Calculated properties

## CsNaTe (space group P-6m2)
SCAN results
mean electron effective mass: 0.27 electron masses

## Ra2AuInO4 (space group P4/mmm), (110) biaxial strain, ε = +1.5%
PET-MAD-S 1.6 (machine-learned potential) results
energy relative to the unstrained cell: 4.024 meV/atom
mean in-plane stress, positive in tension: 2.206 GPa

## MgHg2Be3S6 (space group Cm)
r²SCAN results
mean distance from Be to its 4 nearest neighbours: 2.148 Å

## GaAl2P2As (space group I-4m2), +4.5% uniaxial strain along [110]
M08-HX results
computed smallest direct gap: 4.400 eV

## V2SSe2Te (space group P3m1)
LDA results
remark: doubtful
formation energy: -0.70 eV per atom

## ZnSiN2 (space group R-3m)
WC results
computed band gap: 2.23 eV

## Mg4Au3Ga (space group P4/mmm)
r²SCAN results
volume: 17.8 Å³ per atom

## Sc4LaBi3O12 (space group P1)
MACE-MPA-0 (machine-learned potential) results
bulk modulus: 101 GPa